Zn3InSe3S (space group P4/mmm, #123) was studied in r²SCAN, where its mass per unit volume equals 6.127 g/cc, its mean nearest-neighbor separation equals 2.667 Å, its lattice parameter a equals 5.428 Å, its c equals 5.334 Å, its average distance from In to its 6 nearest neighbors equals 2.698 Å and its average distance from Zn to its 6 nearest neighbors equals 2.698 Å.
Within rev-vdW-DF2, Mo4S3Te2Se3 (space group Pm) is found to have a mass per unit volume of 6.464 g/cc, a mean nearest-neighbor separation of 2.495 Å, a lattice parameter a of 5.712 Å, a b of 3.309 Å, a c of 13.21 Å and a conventional unit-cell parameter β of 90.39 degrees.
BiSbTe2Se (space group R3m, #160) was studied in PBE+D3(BJ), where its mass per unit volume equals 7.208 g/cc, its mean nearest-neighbor separation equals 2.992 Å, its lattice parameter a equals 4.253 Å, its c equals 29.34 Å, its average distance from Te to its 3 nearest neighbors equals 3.084 Å and its average distance from Se to its 3 nearest neighbors equals 2.900 Å.
Within GGA-PBE, AlGaSb2 (space group P3m1, #156) is found to have a mass per unit volume of 4.709 g/cc, a mean nearest-neighbor separation of 2.688 Å, an average distance from Al to its 4 nearest neighbors of 2.690 Å and an average distance from Ga to its 4 nearest neighbors of 2.692 Å.
Within PBE+D3(BJ), Se5S4 (space group P1) is found to have a mass per unit volume of 4.092 g/cc, a mean nearest-neighbor separation of 2.264 Å, a lattice parameter a of 6.312 Å, a b of 6.358 Å, a c of 6.366 Å and an average distance from Se to its 2 nearest neighbors of 2.300 Å.
Within GGA-PBEsol, WHf2TiO8 (space group C222) is found to have a mass per unit volume of 7.700 g/cc, a mean nearest-neighbor separation of 2.000 Å, a lattice parameter a of 5.549 Å, a b of 10.04 Å, a c of 5.551 Å and an average distance from Ti to its 6 nearest neighbors of 1.999 Å.
Hf2ZrSnO8 (space group Cm, #8) was studied in GGA-PBE, where its mass per unit volume equals 6.679 g/cc, its mean nearest-neighbor separation equals 2.073 Å, its lattice parameter a equals 11.47 Å, its b equals 4.012 Å, its c equals 8.020 Å and its conventional unit-cell parameter β equals 110.6 degrees.
ZnIn2Te3Se (space group Cm, #8) was studied in r²SCAN, where its mass per unit volume equals 5.479 g/cc, its mean nearest-neighbor separation equals 2.604 Å, its lattice parameter a equals 8.775 Å, its b equals 8.610 Å, its c equals 7.444 Å and its conventional unit-cell parameter β equals 125.3 degrees.
Within DFT-LDA, YInSc2N4 (space group Pmm2) is found to have a mass per unit volume of 6.021 g/cc, a mean nearest-neighbor separation of 2.241 Å, a lattice parameter a of 3.245 Å, a b of 4.589 Å, a c of 6.475 Å and an average distance from Y to its 6 nearest neighbors of 2.338 Å.
Within r²SCAN, In2AlN2As (space group Cm, #8) is found to have a mass per unit volume of 5.675 g/cc, a mean nearest-neighbor separation of 2.096 Å, a lattice parameter a of 13.29 Å, a b of 3.724 Å, a c of 8.830 Å and a conventional unit-cell parameter β of 105.7 degrees.
Within GGA-PBEsol, TiAlSi (space group Pm, #6) is found to have a mass per unit volume of 3.860 g/cc, a mean nearest-neighbor separation of 2.591 Å, an average distance from Si to its 8 nearest neighbors of 2.657 Å and an average distance from Al to its 8 nearest neighbors of 2.669 Å.
Within GGA-PBEsol, TaWC2 (space group P4/mmm, #123) is found to have a mass per unit volume of 15.26 g/cc, a mean nearest-neighbor separation of 2.195 Å, an average distance from Ta to its 6 nearest neighbors of 2.195 Å and an average distance from W to its 6 nearest neighbors of 2.195 Å.